zinc titanium nitride (ZnTiN2) (space group Cc)
functional: HSE
calculated bandgap: 3.37 eV

ScTiFe3Si (space group P63mc), (10-12) surface
functional: r²SCAN
specific surface energy: 2.27 J/m²

Nb3C (space group Pmn2_1)
functional: r²SCAN
V/N: 15.1 Å3/atom

Ba4CoS5 (space group P2_1/m)
functional: r²SCAN
net magnetic moment μ: 0.00 μB per atom

Ni4Pd (space group Cm)
functional: r2SCAN+rVV10
V/N: 11.4 Å3/atom

Co8(AsPO7)(P2O7)3 (space group P1)
functional: r2SCAN+U
shear elastic modulus: 54 GPa
E: 141 GPa

Sr2Al2O5 (space group Ima2)
functional: r²SCAN
calculated bandgap: 3.57 eV

Ba2Zn3Se5 (space group Pca2_1)
functional: r²SCAN
enthalpy of formation: -1.44 eV atom⁻¹

Sb4As2Te3 (space group Cm)
functional: r2SCAN+rVV10
enthalpy of formation: -0.06 eV atom⁻¹

MgNiZrO4 (space group P21/c)
functional: r2SCAN+U
enthalpy of formation: -2.83 eV atom⁻¹

Sr2AgCdSnBi (space group P3m1), (0001) slab
functional: r²SCAN
specific surface energy: 0.58 J/m²

Ga3S7 (space group R-3m)
functional: r2SCAN+rVV10
enthalpy of formation: -0.33 eV atom⁻¹

Ta2WO8 (space group Cm), reaction: anode_Li
functional: the RPA on a reaction (on r2SCAN's orbitals, with some energies from r2SCAN)
remark: from its rivals
mean discharge potential against lithium with a lower cut-off of 0.05 V from the random-phase approximation (RPA): 1.23 V

Sb2Po (space group P-3m1)
functional: HSE06 with spin-orbit coupling
spin–orbit lowering of the HSE06 gap Eg: 0.00 eV
HSE06 band gap without SOC: 0.00 eV

Pd2InF7 (space group P-1)
functional: r²SCAN
V/N: 13.0 Å3/atom

KCr3O8 (space group P2_1/c)
functional: r2SCAN+U
compression modulus: 36 GPa

CoNi4Be5 (space group R-3m)
functional: r²SCAN
compression modulus: 203 GPa

Mn3AlAs3 (space group C222_1)
functional: r2SCAN+rVV10
enthalpy of formation: -0.35 eV atom⁻¹

YFeScCrN4 (space group C2/m)
functional: r²SCAN
V/N: 11.0 Å3/atom

Cr3OsO6F2 (space group Immm)
functional: HSE
calculated bandgap: 1.34 eV

Ta2FeB2 (space group P4/mbm)
functional: r²SCAN
compression modulus: 272 GPa

CrIr2Ag (space group Pmma)
functional: r²SCAN
V/N: 14.6 Å3/atom

Al2TaO5 (space group P2_1/c)
functional: r²SCAN
volumetric mass density: 7.01 g cm⁻³
energy relative to competing phases: 55 meV atom⁻¹
E_coh: 6.78 eV atom⁻¹

InSiS (space group P2/m)
functional: r2SCAN+rVV10
V/N: 21.5 Å3/atom